First-principles data

formula, space group, functional, first-step gravimetric O2 capacity [%]
In2TeS4, I4/m, r²SCAN+rVV10, 39.5
CuAlTeS, Cc, r²SCAN+rVV10, 1.3
Sc2Se2S, C2/m, r²SCAN+rVV10, 11.4
Ag3NbTe4, P-43m, r²SCAN+rVV10, 1.3